Simulation summary

- Y4CSeS2 [P2/m], I substituting for S (site 2 of 2), 1 in 8: r²SCAN+SOC density of states N(E) averaged over approximately E_F ± 0.4 eV 0.290 states/eV per atom
- Y5TeSe5(100) slab [C2/m], d_slab = 12.2 Å: TM (remark: doubtful: it includes the strain energy of another functional's geometry) surface energy σ 1.37 J/m²